Computed values

Q: What does HSE06 give for Ba2BiTaO6 (C2/m)?
A: The ΔH_f is -2.6 eV atom⁻¹.

Q: What does PBEsol give for KCN (potassium cyanide) (Pnma)?
A: The ΔH_f is -0.2 eV atom⁻¹.
Experimentally, KCN (Fm-3m) has a formation enthalpy of -113 kJ/mol (298 K).

Task: estimate the r²SCAN+rVV10 result for BaSrRh2Co2As4 (C222).
Answer: ΔH_f -0.7 eV atom⁻¹

Task: estimate the PBEsol result for NbAu2 (Cmcm).
Answer: ΔH_f -0.1 eV atom⁻¹

Task: estimate the PBEsol result for TaOsRh2 (P4/mmm).
Answer: ΔH_f -0.4 eV atom⁻¹

Task: estimate the r2SCAN result for KTlSi (P-6m2).
Answer: ΔH_f 0.1 eV atom⁻¹

Q: What does OFR2 give for Al3InP2Sb2 (Cm)?
A: The ΔH_f is -0.3 eV atom⁻¹.

Task: estimate the SevenNet-l3i5 (machine-learned potential) result for CaPdO3 (P6322).
Answer: ΔH_f -1.4 eV atom⁻¹

Task: estimate the HSE06 result for Cd3Ga3Sb3SeS2 (Cm).
Answer: ΔH_f -0.5 eV atom⁻¹

Q: What does PET-OMat-S (machine-learned potential) give for Al2GaP3 (R3)?
A: The ΔH_f is -0.6 eV atom⁻¹.

Q: What does HSE06 give for La3Cd2Sn2 (Immm)?
A: The ΔH_f is -0.7 eV atom⁻¹.

Q: What does MS-PBEl give for Hf3Ir2Cu (P4/mmm)?
A: The ΔH_f is -0.7 eV atom⁻¹.

Q: What does r2SCAN give for Cu2ZnSiSeSTe2 (Cm)?
A: The ΔH_f is -0.4 eV atom⁻¹.

Q: What does BEEF-vdW give for Hf2NbRu2Cu (P4mm)?
A: The ΔH_f is -0.4 eV atom⁻¹.

Q: What does MS1 give for TiPtSi (F-43m)?
A: The ΔH_f is -1.0 eV atom⁻¹.

Q: What does HSE06 give for CaZn3S2Se2 (R3m)?
A: The ΔH_f is -1.1 eV atom⁻¹.

Task: estimate the LDA result for Sr2AgAl (P4/mmm).
Answer: ΔH_f -0.2 eV atom⁻¹

Task: estimate the PET-OMat-S (machine-learned potential) result for Fe3Co4Ge2 (P-3m1).
Answer: ΔH_f -0.1 eV atom⁻¹

Task: estimate the r2SCAN result for D022 MoNi3.
Answer: ΔH_f 0.0 eV atom⁻¹

Q: What does WC give for Rb2NaLi3H6 (C2) (remark: doubtful: it includes the strain energy of another functional's geometry)?
A: The ΔH_f is -0.3 eV atom⁻¹.

Task: estimate the rVV10 result for Zr2SSeTe2 (R3m).
Answer: ΔH_f -1.0 eV atom⁻¹

Q: What does LDA give for Mo2C (dimolybdenum carbide) (R-3m)?
A: The ΔH_f is -0.1 eV atom⁻¹.
In experiments on Mo2C (β, hexagonal, P63/mmc), the formation enthalpy is -46 kJ/mol (298 K).

Task: estimate the r²SCAN+SOC result for Ti2TaWN2 (P4mm).
Answer: ΔH_f -0.6 eV atom⁻¹

Q: What does PBEsol give for SnSi6C (P-42m)?
A: The ΔH_f is 0.3 eV atom⁻¹.

Task: estimate the PET-OMAD-S (machine-learned potential) result for TiAuGa (F-43m).
Answer: ΔH_f -0.4 eV atom⁻¹

Q: What does PET-OMat-S (machine-learned potential) give for Ti2AlN (R3m)?
A: The ΔH_f is -1.2 eV atom⁻¹.

Q: What does rVV10 give for Pb2SnCl6 (R-3m)?
A: The ΔH_f is -1.3 eV atom⁻¹.

Q: What does PET-MAD-S 1.6 (machine-learned potential) give for La2Rh3Zn (R-3m)?
A: The ΔH_f is -0.7 eV atom⁻¹.

Task: estimate the SG4 result for Zr3TiBi2P2 (P3m1).
Answer: ΔH_f -1.0 eV atom⁻¹

Task: estimate the LDA result for SrLa (P4/nmm).
Answer: ΔH_f 0.1 eV atom⁻¹

Q: What does r²SCAN+D3(BJ) give for Cu4ZrS4 (I-42m)?
A: The ΔH_f is -0.7 eV atom⁻¹.

Task: estimate the r2SCAN result for CdHgMg4S6 (P3m1).
Answer: ΔH_f -1.3 eV atom⁻¹